{"compound": "Cu2SiSe3", "space_group": "Imm2", "system": "neutral Se on the Cu site (Se_{Cu}), 30-atom cell, from the pure elements", "method": "HSE", "remark": "doubtful: it includes the strain energy of another functional's geometry", "defect formation enthalpy ΔH_f [eV]": 2.79}
{"compound": "La2SiO5", "space_group": "P21/c", "system": "B at the Si position (B_{Si}), 1 in 4", "method": "MACE-MPA-0 (machine-learned potential)", "substitutional energy [eV]": 2.57}
{"compound": "VCl3", "space_group": "R-3", "system": "free-standing 2D crystal, 1 layer", "method": "vdW-DF2", "electronic DOS in a window of about ±0.2 eV centered on the Fermi energy [states/eV per atom]": 0.996, "spin polarization P close to the Fermi level [%]": 100, "largest atomic spin magnetic moment [μB]": 1.878}
{"compound": "Mg15Sc", "space_group": "P-6m2", "system": "Li at the Mg position (Li_{Mg}) (site 3 of 5), 1 in 45", "method": "r²SCAN", "electronic DOS in a window of about ±0.4 eV centered on the Fermi energy [states/eV per atom]": 0.451}
{"compound": "MoPt(101) surface", "space_group": "P4/mmm", "system": "6.8 Å film", "method": "HSE", "theoretical band gap [eV]": 0.00}
{"compound": "ScTe", "space_group": "P63/mmc", "system": "Ta substituting for Sc, 1 in 16", "method": "HISS", "electronic DOS in a window of about ±0.4 eV centered on the Fermi energy [states/eV per atom]": 0.438}
{"compound": "YSc3Al2N6", "space_group": "P2/m", "system": "neutral Al vacancy (V_{Al}), 24-atom cell", "method": "r²SCAN", "remark": "doubtful", "total magnetization of the cell [μB]": 2.938}
{"compound": "PbS2(001) surface", "space_group": "Pa-3", "system": "10.3 Å film", "method": "r²SCAN", "conduction band minimum below the vacuum level [eV]": 3.17}
{"compound": "Sc4Ir2Au", "space_group": "R-3m", "system": "Cd substituting for Au, 1 in 4", "method": "GGA-PBEsol", "substitutional energy [eV]": 1.22}
{"compound": "rocksalt ZrC", "space_group": "Fm-3m", "system": "B at the C position (B_{C}), 1 in 16", "method": "GGA-PBEsol", "electronic DOS in a window of about ±0.4 eV centered on the Fermi energy [states/eV per atom]": 0.183}
{"compound": "TaNbMoRh", "space_group": "F-43m", "method": "AM05", "electronic DOS in a window of about ±0.4 eV centered on the Fermi energy [states/eV per atom]": 0.907}
{"compound": "MnFe5Ge3", "space_group": "P-31m", "system": "Ti at the Mn position (Ti_{Mn}) (8-fold site), 1 in 4", "method": "GAM", "remark": "doubtful: it includes the strain energy of another functional's geometry", "substitutional energy [eV]": -0.80}
{"compound": "chalcopyrite CuInS2", "space_group": "I-42d", "system": "Cr at the In position (Cr_{In}), 1 in 8", "method": "HSE", "substitutional energy [eV]": 0.62}
{"compound": "Mo5Ge3C", "space_group": "P63/mcm", "system": "neutral Ge vacancy, 36-atom cell, from the pure elements", "method": "r²SCAN", "defect formation enthalpy ΔH_f [eV]": 2.35}
{"compound": "Hf5NbIn2", "space_group": "C2/m", "system": "Zn substituting for In, 1 in 8", "method": "r2SCAN+rVV10+SOC", "remark": "doubtful: it includes the strain energy of another functional's geometry", "substitutional energy [eV]": 0.47}
{"compound": "ZrCoNiZn", "space_group": "F-43m", "method": "r2SCAN+rVV10", "formation energy per atom [eV/atom]": -0.27}
{"compound": "La3AgSnSe7", "space_group": "P63", "system": "I substituting for Se (site 2 of 3), 1 in 14", "method": "MGGAC", "largest atomic spin magnetic moment [μB]": 0.204}
{"compound": "K2Li2SeTe", "space_group": "P4mm", "system": "P substituting for Te, 1 in 4", "method": "r²SCAN", "total magnetization of the cell [μB]": 1, "largest atomic spin magnetic moment [μB]": 0.498}
{"compound": "NbNi3(0001) surface", "space_group": "R-3m", "system": "12.8 Å film", "method": "r²SCAN", "mean nearest-neighbour distance [angstrom]": 2.510, "extent of the slab's atomic coordinates along the surface normal [angstrom]": 10.74, "shortest interatomic distance [angstrom]": 2.479}
{"compound": "In2AlAs2Sb", "space_group": "C2/m", "method": "r²SCAN", "electronic DOS in a window of about ±0.4 eV centered on the Fermi energy [states/eV per atom]": 0.396}
{"compound": "TaAu5", "space_group": "P-62m", "method": "HSE12s", "electronic DOS in a window of about ±0.2 eV centered on the Fermi energy [states/eV per atom]": 0.295}
{"compound": "ScAl3N4", "space_group": "Amm2", "system": "neutral Al vacancy (V_{Al}) (site 1 of 2), 64-atom cell, from the pure elements", "method": "r²SCAN", "defect formation enthalpy ΔH_f [eV]": 9.09}
{"compound": "Ta2Nb3Ru5", "space_group": "P2/m", "system": "Pb at the Ta position (Pb_{Ta}), 1 in 6", "method": "r2SCAN+SOC", "electronic DOS in a window of about ±0.4 eV centered on the Fermi energy [states/eV per atom]": 0.569}
{"compound": "DyTi2Ga4", "space_group": "I4/mmm", "system": "neutral Ti vacancy (V_{Ti}), 28-atom cell", "method": "MGGAC", "electronic DOS in a window of about ±0.4 eV centered on the Fermi energy [states/eV per atom]": 0.835, "spin polarization P close to the Fermi level [%]": -31.07, "largest atomic spin magnetic moment [μB]": 4.823}
{"compound": "Mn4GaAl5(100) surface", "space_group": "C2/m", "system": "11.8 Å film", "method": "GGA-PBEsol", "γ_surf [J/m²]": 2.12}
{"compound": "Al9NiPt5", "space_group": "R3", "method": "GAM", "formation energy per atom [eV/atom]": -0.48}
{"compound": "BaMg11Zn", "space_group": "C2/m", "system": "neutral native Mg interstitial (Mg_{i}), 52-atom cell, from the pure elements", "method": "HSE", "remark": "doubtful: it includes the strain energy of another functional's geometry", "defect formation enthalpy ΔH_f [eV]": 1.18}
{"compound": "CdSbO2F", "space_group": "P21/m", "system": "free-standing 2D crystal, 1 layer", "method": "SevenNet-0+D3(BJ) (machine-learned potential)", "formation energy per atom [eV/atom]": -1.43}
{"compound": "Ca4Cu", "space_group": "Pm-3m", "system": "Au at the Cu position (Au_{Cu}), 1 in 8", "method": "r²SCAN", "lattice parameter a [angstrom]": 5.714, "mean dopant-site bond length (CN = 6) [angstrom]": 2.890, "relative change in volume per atom [%]": 0.609}
{"compound": "Ti3Cu2Ga(101) surface", "space_group": "P4/mmm", "system": "10.8 Å film", "method": "DFT-LDA", "E_vac − E_F [eV]": 4.18}
{"compound": "Mg2SnO4", "space_group": "Pbam", "method": "r2SCAN+D3(BJ)-ATM", "formation energy per atom [eV/atom]": -2.51}
{"compound": "ThAu2In", "system": "slab cut parallel to the (110) plane, about 12 Å thick, with Hg for the outermost Au", "method": "r²SCAN", "E_vac − E_F [eV]": 3.97}